Formula	Space group	Theory	Result	experiment
Ba2MnHfTe5	Cmc21	r2SCAN+rVV10 shifted to the HSE06 gap	refractive index at 589 nm (along a) 3.64; refractive index at 589 nm (along b) 3.63; refractive index at 589 nm (along c) 3.25	-
TcRb$_{2}$BrCl$_{5}$	I4mm, No. 107	r2SCAN+rVV10 shifted to the HSE06 gap	refractive index at 589 nm (across c) 1.97; refractive index at 589 nm (along c) 2.04	-
Sn$_{2}$BaGeBr$_{8}$	P2/m, No. 10	r2SCAN+rVV10 shifted to the HSE06 gap	refractive index at 589 nm (along b) 2.36; refractive index at 589 nm (at 40° from c) 2.43; refractive index at 589 nm (at 41° from a) 2.49	-
MnH2C6O4S	C2/c, no. 15	r2SCAN+rVV10 shifted to the HSE06 gap	refractive index at 589 nm (at 54° from c) 1.60; refractive index at 589 nm (at 34° from a) 1.91; refractive index at 589 nm (along b) 2.05	-
Ca3SnI8	R-3m	r2SCAN+rVV10 shifted to the HSE06 gap	refractive index at 589 nm (across c) 2.27; refractive index at 589 nm (along c) 2.22	-
UFr$_{2}$F$_{7}$	C2/c, No. 15	r2SCAN+U shifted to the HSE06 gap	refractive index at 589 nm (at 10° from c) 1.62; refractive index at 589 nm (along b) 1.65; refractive index at 589 nm (at 21° from a) 1.66	-
DySm$_{2}$Na$_{3}$Se$_{6}$	C2/m, No. 12	r2SCAN+rVV10 shifted to the HSE06 gap	refractive index at 589 nm (perpendicular to the ab plane) 2.43; refractive index at 589 nm (along b) 2.61; refractive index at 589 nm (along a) 2.61	-
NiCu$_{2}$F$_{9}$	C2, No. 5	r2SCAN+U shifted to the HSE06 gap	refractive index at 589 nm (at 33° from c) 2.08; refractive index at 589 nm (along b) 2.09; refractive index at 589 nm (at 33° from a) 2.13	-
gadolinium titanate	C2/m, No. 12	r2SCAN shifted to the HSE06 gap	refractive index at 589 nm (at 10° from c) 1.96; refractive index at 589 nm (along b) 1.98; refractive index at 589 nm (nearly perpendicular to the bc plane) 1.98	Gd2Ti2O7 (Fd-3m): refractive index = 2.34 (film, approximate)
C$_{24}$H$_{20}$N$_{4}$O$_{4}$	P$\bar{1}$, No. 2	r2SCAN+rVV10 shifted to the HSE06 gap	refractive index at 589 nm (at 37° from a) 1.57; refractive index at 589 nm (at 55° from b) 1.97; refractive index at 589 nm (at 26° from c) 2.24	-
(C6H10O4N2)Cl2	P-1	r2SCAN+rVV10 shifted to the HSE06 gap	refractive index at 589 nm (at 47° from c) 1.58; refractive index at 589 nm (at 44° from b) 1.87; refractive index at 589 nm (at 45° from a) 1.98	-
Mn$_{2}$AtCl$_{3}$	P$\bar{3}$m1, No. 164	r2SCAN+U+rVV10 shifted to the HSE06 gap	refractive index at 589 nm (across c) 2.01; refractive index at 589 nm (along c) 2.00	-
In$_{3}$PtNa$_{4}$O$_{8}$	C2/m, No. 12	r2SCAN shifted to the HSE06 gap	refractive index at 589 nm (at 23° from c) 1.97; refractive index at 589 nm (along b) 2.12; refractive index at 589 nm (at 11° from a) 2.31	-
TlSb(SO4)2	P-3	r2SCAN shifted to the HSE06 gap with spin–orbit coupling	refractive index at 589 nm (across c) 1.87; refractive index at 589 nm (along c) 1.90	-
FeTl$_{2}$Br$_{2}$F$_{2}$	C2/m, No. 12	r2SCAN+U+rVV10 shifted to the HSE06 gap	refractive index at 589 nm (nearly perpendicular to the ab plane) 2.11; refractive index at 589 nm (along b) 2.13; refractive index at 589 nm (at 10° from a) 2.19	-
C$_{14}$H$_{11}$GdN$_{2}$O$_{11}$	P$\bar{1}$, No. 2	r2SCAN+rVV10 shifted to the HSE06 gap	refractive index at 589 nm (at 21° from c) 1.58; refractive index at 589 nm (at 22° from b) 1.95; refractive index at 589 nm (at 27° from a) 2.05	-
CuCsS	Cmcm, No. 63	r2SCAN+rVV10 shifted to the HSE06 gap	refractive index at 589 nm (along a) 1.88; refractive index at 589 nm (along b) 2.09; refractive index at 589 nm (along c) 2.46	-
TaTlOCl$_{4}$	C2, No. 5	r2SCAN+rVV10 shifted to the HSE06 gap	refractive index at 589 nm (perpendicular to the bc plane) 2.15; refractive index at 589 nm (along b) 2.17; refractive index at 589 nm (along c) 2.29	-
HgTl$_{2}$K$_{2}$Br$_{6}$	C2/m, No. 12	r2SCAN+rVV10 shifted to the HSE06 gap	refractive index at 589 nm (at 27° from a) 2.00; refractive index at 589 nm (along b) 2.12; refractive index at 589 nm (at 47° from c) 2.16	-
Cs2GeSe3	C2/m	r2SCAN+rVV10 shifted to the HSE06 gap	refractive index at 589 nm (along b) 2.08; refractive index at 589 nm (at 14° from a) 2.22; refractive index at 589 nm (at 47° from c) 2.26	-
K2PaF6	P-62m	r2SCAN shifted to the HSE06 gap	refractive index at 589 nm (across c) 1.51; refractive index at 589 nm (along c) 1.55	-
SrBaCl$_{2}$F$_{2}$	P4mm, No. 99	r2SCAN shifted to the HSE06 gap	refractive index at 589 nm (across c) 1.70; refractive index at 589 nm (along c) 1.69	-
In$_{2}$LiCsCl$_{8}$	R$\bar{3}$, No. 148	r2SCAN+rVV10 shifted to the HSE06 gap	refractive index at 589 nm (across c) 1.78; refractive index at 589 nm (along c) 1.75	-
K$_{2}$GeF$_{8}$	C2/m, No. 12	r2SCAN shifted to the HSE06 gap	refractive index at 589 nm (along b) 1.35; refractive index at 589 nm (at 7° from c) 1.35; refractive index at 589 nm (nearly perpendicular to the bc plane) 1.48	-
IrRhSrP$_{2}$	P3$_{2}$21, No. 154	r2SCAN shifted to the HSE06 gap	refractive index at 589 nm (across c) 4.15; refractive index at 589 nm (along c) 3.00	-
Mg$_{2}$K$_{4}$Cs$_{2}$O$_{5}$	C2/m, No. 12	r2SCAN shifted to the HSE06 gap	refractive index at 589 nm (along b) 1.75; refractive index at 589 nm (at 36° from c) 1.76; refractive index at 589 nm (at 38° from a) 1.80	-
sodium hexafluoroplatinate(IV)	P4$_{2}$/mnm, No. 136	r2SCAN shifted to the HSE06 gap	refractive index at 589 nm (across c) 1.53; refractive index at 589 nm (along c) 1.57	Na2PtF6 (P321): refractive index = 1.469 (single crystal, middle principal value), refractive index = 1.448 (single crystal, least principal value)
Al$_{2}$CuLa$_{3}$O$_{9}$	P$\bar{3}$m1, No. 164	r2SCAN shifted to the HSE06 gap	refractive index at 589 nm (across c) 2.38; refractive index at 589 nm (along c) 2.31	-
CuS2O7	P-1	r2SCAN shifted to the HSE06 gap	refractive index at 589 nm (at 42° from a) 1.57; refractive index at 589 nm (at 27° from b) 1.61; refractive index at 589 nm (at 43° from c) 1.67	-
KNa2NpO4	Fmmm	r2SCAN shifted to the HSE06 gap	refractive index at 589 nm (along a) 1.79; refractive index at 589 nm (along b) 1.91; refractive index at 589 nm (along c) 1.93	-
CoSrN$_{3}$	C2/m, No. 12	r2SCAN shifted to the HSE06 gap	refractive index at 589 nm (along b) 1.99; refractive index at 589 nm (at 10° from a) 3.28; refractive index at 589 nm (at 24° from c) 3.82	-
C$_{12}$H$_{16}$Cu$_{3}$N$_{16}$O$_{2}$	C2/m, No. 12	r2SCAN+rVV10 shifted to the HSE06 gap	refractive index at 589 nm (at 21° from c) 1.78; refractive index at 589 nm (at 41° from a) 1.94; refractive index at 589 nm (along b) 1.99	-